First-principles data

Crystal & Symmetry & System & Theory & Remark & Result \\
\hline
Zn interstitial in a-Al2O3 & - & mean over cells' lowest sites & r2SCAN & not checked against measurements; a learned potential made the glass & (0/2+) level relative to the valence band maximum 2.82 eV \\
monoclinic ZrO2 & P21/c & interstitial H & HSE06 & a lower state may be missing; the host's gap may be too narrow & (-/+) level relative to the valence band maximum 4.05 eV; (-/+) level's depth below the conduction band minimum 1.22 eV \\
oxygen interstitial (O_i) in amorphous Ga-Zn oxide with Ga:Zn = 1:1 & - & at a site where it rests at charge 0 as a peroxide ion, with O bonded to Ga at 1.91 Å, Zn at 2.00 Å, and O bonded to Ga at 1.89 Å, Zn at 2.32 Å & HSE06 (relaxed in HSE06) & a learned potential made the glass; not checked against measurements, and a related check on crystals missed; one site in one model & (2-/0) level relative to the valence band maximum 1.46 eV \\
zincblende GaAs & F-43m & vacancy-O pair (V_Ga–O_As), in its lowest form at each charge & HSE06 & - & (2-/-) level relative to the valence band maximum 0.49 eV; pressure derivative of the (-1/-2) level position above the valence-band maximum -9 meV/GPa; d(E_C − E_T)/dp, -1/-2 level 127 meV/GPa \\